| formula | space group | case | functional | remark | result |
|---|---|---|---|---|---|
| rhombohedral BaBiO3 | R-3 | Y substituting for Bi (site 1 of 2), 1 in 6 | PBEsol | - | density of states within about 0.4 eV of the Fermi level 0.039 states/eV per atom |
| Hf$_2$CN$_4$ (11$\bar{2}$0) | P$\bar{3}$m1 | 5.3 Å thin film | HISS+SOC | - | ionization potential 5.8 eV |
| Ta2Co3Au2 | R-3m | (0001) surface, 13.3 Å film | BEEF-vdW | - | net moment 0.2 μB per atom |
| Mg3IrCu2 | P-3m1 | (10-10) surface, 11.4 Å film | HSE06 | - | theoretical band gap 0.0 eV |
| Tl$_2$CuNiF$_6$ | P4/mmm | - | r2SCAN | not the ground state | lattice constant a 4.093 Å; lattice constant c 8.167 Å |
| PdTl$_2$Br$_2$Cl$_4$ (100) | I4/mmm | 13.9 Å thin film | HSEsol | - | theoretical band gap 1.6 eV |
| Ge$_2$STe | P2$_1$/m | - | HSE06 | - | shortest distance between two atoms 2.370 Å |
| Sc$_2$CrH$_6$ (111) | Fm$\bar{3}$m | 15.0 Å thin film | PET-OMat-S+D3(BJ) (machine-learned potential) | - | surface energy 1.4 J/m² |
| Zr$_4$GeSi (101) | P4/mcc | 6.2 Å thin film | HISS | - | theoretical band gap 0.0 eV |
| La$_2$Pd$_4$GaAl$_3$ | C222 | Zr$_{La}$ center, substitution level 1/6 | r2SCAN | - | lattice constant a 6.068 Å; lattice constant b 6.308 Å; lattice constant c 10.05 Å; mean distance from the doped site to its 18 nearest neighbours 3.328 Å; change in volume per atom -2.288 % |
| Hf$_3$Ge$_3$N$_8$ | C2 | Al$_{Ge}$ center (site 1 of 2), substitution level 1/6 | WC | - | net spin moment of the cell 0.998 μB; largest spin moment on one atom 0.152 μB |
| SrLaAu3 | Cmcm | - | HSEsol | - | density of states within about 0.2 eV of the Fermi level 0.445 states/eV per atom |
| Ti$_2$Al (010) | Pnma | 9.0 Å thin film | PBEsol | - | surface energy 2.1 J/m² |
| MoPd$_2$Ge$_3$ | Pmc2$_1$ | - | PBEsol | - | energy of formation -0.4 eV per atom |
| GaAl$_3$As$_3$Sb | Pmm2 | - | mBJ | - | theoretical widest gap near the Fermi level 1.568 eV; theoretical gap between filled and empty levels 1.568 eV |
| Ti$_2$TlC | P6$_3$/mmc | N$_{C}$ center, substitution level 1/8 | HSE06 | doubtful: it includes the strain energy of another functional's geometry | substitution energy -1.6 eV |
| Mg$_2$Pb$_3$S$_3$Se$_2$ (11$\bar{2}$0) | R$\bar{3}$m | 6.0 Å thin film | AM05 | doubtful: it includes the strain energy of another functional's geometry | surface energy 0.6 J/m² |
| ScPd$_5$Si | P4/mmm | - | N12 | - | density of states within about 0.4 eV of the Fermi level 0.207 states/eV per atom |
| CaLaRh$_4$In$_2$ | P$\bar{6}$m2 | - | HSE06 | - | density of states within about 0.2 eV of the Fermi level 0.353 states/eV per atom |
| Y2Ir3GaSi4 | P-4m2 | neutral Si vacancy (site 3 of 3), 30-atom cell, from the pure elements | PBEsol | doubtful: a label or description may not fit the structure that was computed | defect formation energy 1.4 eV |
| La$_2$RuFeSi$_4$ (010) | Amm2 | 10.5 Å thin film | r2SCAN | doubtful | net moment 0.2 μB per atom |
| CmO$_2$ (311) | Fm$\bar{3}$m | 9.7 Å thin film | PBEsol | - | net moment 2.0 μB per atom |
| BeSe | P4/nmm | neutral H interstitial, 64-atom cell | PBEsol+D3(BJ) | - | net spin moment of the cell 1 μB; largest spin moment on one atom 0.199 μB |
| HfNbPtS6 | P3m1 | neutral Li interstitial, 36-atom cell | rVV10 | - | density of states within about 0.4 eV of the Fermi level 0.300 states/eV per atom |